Calculated properties

TaS3 (tantalum trisulfide) (#12), crystal structure from r²SCAN, cell edges b, c, a in order of increasing length / r2SCAN + Boltzmann transport with a constant relaxation time (remark: this method missed its lab check on Hall coefficients for a constant mean free path; without dispersion, so weakly bound layers or chains may lie too far apart; the mean Hall coefficient's sign depends on the scattering that is assumed; may not be converged; so anisotropic that a polycrystal's value can lie far from the mean; numerically unsure, as it hardly conducts in one direction) / ordinary ⟨R_H⟩ (295 K, B → 0, orientation average) -2.25 ×10⁻¹⁰ m³/C
Mg3Pt (#185), r2SCAN-relaxed structure / PBEsol + Boltzmann transport with a constant relaxation time (remark: the same calculation in r2SCAN missed its lab check on Hall coefficients for a constant mean free path; may not be converged) / ordinary Hall coefficient for B ∥ a and ω_cτ ≪ 1 at 295 K (R_H < 0 for electrons) 3.20 ×10⁻¹⁰ m³/C / ordinary weak-field Hall coefficient at 295 K with the field along the c axis (negative for electron-like carriers) 0.805 ×10⁻¹⁰ m³/C / ordinary ⟨R_H⟩ (295 K, B → 0, orientation average) 2.40 ×10⁻¹⁰ m³/C